r2SCAN run on tetragonal Cd4TeSeS2 (No. 121) finished: electronic contribution to the dielectric constant from r2SCAN = 6.34
r2SCAN run on (1 0 0)-oriented orthorhombic Na2Ge2O5 surface (No. 46) finished: E_surf = 0.9 J/m^2
PBEsol run on Fe4Ni5Al10 (I4/m), (211) surface, no spin finished: work function Φ = 4.7 eV
r2SCAN run on orthorhombic TlTi11Ge11TaO48 (No. 38) finished: cell volume per atom = 10 Å^3/atom
r2SCAN+rVV10 run on cubic Os2TiSn (No. 225) finished: calculated band gap = 0.0 eV
r2SCANh run on cubic SrZn7Sc16O32 (No. 215) finished: cell volume per atom = 12 Å^3/atom
r2SCAN+rVV10 run on tetragonal IrPt4Cu9Ga2 (No. 139) finished: shear modulus of elasticity = 71 GPa, Young's modulus = 192 GPa
HSE06 run on orthorhombic Na2AlF5 (No. 63) finished: calculated minimum direct energy gap = 8.75 eV